Formula & Case & Theory & Remark & Effective frequency of the polar lattice vibrations [cm-1] \\
\hline
tetragonal P42/nmc Hf0.5Zr0.5O2 co-doped with Al on 6.25% of cation sites and H on 3.12% of anion sites & stress-free, one quasi-random Hf15Zr15Al2O62H2 cell & r2SCAN+rVV10 & the tetragonal cell is distorted, and is tetragonal only on average; the cell is held, and may deform if free & 215 \\
(Sr, Mo)-codoped t-HfO2 (P42/nmc) with dopants on 3.12% and 3.12% of cation sites, respectively & stress-free, one quasi-random Hf30SrMoO64 cell & r2SCAN+rVV10 & the tetragonal cell is distorted, and is tetragonal only on average; the cell is held, and may deform if free & 200 \\